First-principles data

rev-vdW-DF2 run on Sc6Ag5Sn(0 0 1) (Immm), film thickness 14.4 Å (remark: doubtful: it includes the strain energy of another functional's geometry) finished: surface energy = 1.3 J/m2
r²SCAN run on Hf3Zr2C4N (R-3m), P substituting for N, 1 in 4 finished: density of states within about 0.4 eV of the Fermi level = 0.161 states/eV per atom
r²SCAN+SOC run on Eu2SO6 (C2/c), neutral H interstitial (H(i)), calculated in a cell of 36 atoms finished: density of states within about 0.4 eV of the Fermi level = 0.350 states/eV per atom, net spin moment of the cell = 48.82 μB, largest spin moment on one atom = 5.975 μB, largest orbital moment on one atom, in size = 0.448 μB
SCAN+rVV10 run on 4H(b)-tantalum diselenide, Ge dopant on a Se site (Ge(Se)) (site 1 of 2), 1 out of 24 (remark: doubtful: it includes the strain energy of another functional's geometry) finished: substitution energy = 2.1 eV
r²SCAN run on monoclinic zinc diphosphide, Bi dopant on a P site (Bi(P)) (site 1 of 4), 1 out of 32 finished: lattice constant a = 8.856 Å, lattice constant b = 7.304 Å, lattice constant c = 7.588 Å, mean distance from the doped site to its 4 nearest neighbours = 2.581 Å, change in volume per atom = 1.794 %
HISS run on wurtsalt ZnZrN2 finished: calculated smallest direct gap = 4.619 eV
r²SCAN run on silver(II,III) oxide(0 1 0) (P21/c), film thickness 4.6 Å finished: surface energy = 1.1 J/m2
r²SCAN run on Ca4MgAg (P4/mmm), Cd dopant on an Ag site (Cd(Ag)), 1 out of 4 finished: lattice constant a = 3.813 Å, lattice constant c = 13.71 Å, mean distance from the doped site to its 8 nearest neighbours = 3.270 Å, change in volume per atom = 0.764 %